r²SCAN with a full core hole run on amorphous indium gallium oxide with an atomic In:Ga ratio of 1:2, O atom (neighbours Ga at 1.85 Å (which has 5 O), Ga at 1.98 Å (5 O), In at 2.23 Å (6 O)), defect-free, melt-quenched sample 7, broadened by 1 eV, energy scale aligned to the experimental peak of ZnO (remark: such values missed their lab check; a learned potential made the glass) finished: O K-edge XANES peak energy (peak 5 of 5) = 546.6 eV